First-principles data

At the r2SCAN+D3(BJ)+SOC level, the V₅Sb₄ (110) surface [I4/m] (20.7 Å film) shows a WF of 4.4 eV.
According to PBEsol+DMFT, CuMnBiSe₃ [P2₁/m] (remark: not the ground state) has a max. long-lived d moment (PM state) of 4.779 Bohr magnetons and a largest instantaneous d-shell moment m_inst of 4.803 Bohr magnetons.
According to HSE12s, the potassium lanthanum sulfide (112̄0) surface [R3̄m] (8.5 Å film) has an E_vac − E_CBM of 1.7 eV.
At the r2SCAN+rVV10 level, the (001) surface of MnB [Cmcm] (13.2 Å film) shows a theoretical E_gap of 0.0 eV. Measurements on bulk MnB (Pnma) find a band gap of 0 eV (a metal, no gap).